Simulation summary

At the HSE06 hybrid DFT level, a defect pair of O-site F and Hf-site Ti in monoclinic HfO2 in P2_1/c (charge -1, spin 1, on the O site with 3 Hf at a mean 2.08 Å, about C1 symmetry, nucleus: O with 3 Hf at 2.09 to 2.21 Å and 1 Ti at 2.24 Å, 2.24 Å from the atom with the most spin) shows an isotropic hyperfine parameter a for ¹⁷O of 1.18 MHz, an electron–nuclear dipolar coupling constant T for ¹⁷O (A∥ = A_iso + 2T) of -1.26 MHz, a ¹⁷O nuclear quadrupole coupling e²Qq/h of 0.32 MHz, an asymmetry parameter η of 0.78, a Voronoi spin population of the atom of 0.040 electrons and an integrated p spin density inside the atomic PAW sphere of 0.005 electrons.

At the r²SCAN on HSE06 geometries level, a defect pair of Zr-site Y and H in an interstitial position in monoclinic ZrO2 in P2_1/c (charge +1, spin 1/2, about C1 symmetry, nucleus: O with 3 Zr at 2.06 to 2.14 Å, 4.96 Å from the atom with the most spin) (remark: a lower, rearranged state exists; in a test radical the isotropic part was over 25% off the all-electron value) shows an isotropic hyperfine parameter a for ¹⁷O of -5.60 MHz and an electron–nuclear dipolar coupling constant T for ¹⁷O (A∥ = A_iso + 2T) of -5.59 MHz.

According to r²SCAN on HSE06 geometries, Ga on Al's site next to a vacancy of O in alpha-Al2O3 in R-3c (charge +1, spin 1/2, about C1 symmetry, nucleus: O with 3 Al at 1.85 to 1.98 Å and 1 Ga at 2.03 Å, 2.03 Å from the atom with the most spin) (remark: this charge is never the stable one; in a test radical the isotropic part was over 25% off the all-electron value) has an isotropic hyperfine parameter a for ¹⁷O of -24.9 MHz and an electron–nuclear dipolar coupling constant T for ¹⁷O (A∥ = A_iso + 2T) of -8.13 MHz.

According to PBEsol on HSE06 geometries, a defect pair of Ga-site Be and Ga-site Li in beta-Ga2O3 (charge -2, spin 1/2, on the Ga site with 4 O at a mean 1.84 Å and the Ga site with 6 O at a mean 2.00 Å, about C1 symmetry, nucleus: O with 1 Be at 1.69 Å, 1 Ga at 1.88 Å and 1 Li at 2.26 Å, with the most spin) has an isotropic hyperfine parameter a for ¹⁷O of -27.6 MHz, an electron–nuclear dipolar coupling constant T for ¹⁷O (A∥ = A_iso + 2T) of -98.1 MHz, a ¹⁷O nuclear quadrupole coupling e²Qq/h of -8.57 MHz and a Voronoi spin population of the atom of 0.649 electrons.

At the HSE06 hybrid DFT level, Mg on Hf's site next to Sr on Hf's site in HfZrO4 in Pc (polar orthorhombic phase, Hf and Zr in alternate (001) planes, charge -1, spin 1/2, about C1 symmetry, nucleus: O with 1 Hf at 2.09 Å, 2 Zr at 2.10 to 2.20 Å and 1 Mg at 2.31 Å, 2.85 Å from the atom with the most spin) (remark: this charge is never the stable one) shows an isotropic hyperfine parameter a for ¹⁷O of -5.60 MHz, an electron–nuclear dipolar coupling constant T for ¹⁷O (A∥ = A_iso + 2T) of -2.63 MHz, a ¹⁷O nuclear quadrupole coupling e²Qq/h of -1.04 MHz, an asymmetry parameter η of 0.06, a Voronoi spin population of the atom of 0.014 electrons and a spin-up minus spin-down s occupation in the atom's PAW sphere of 0.001 electrons.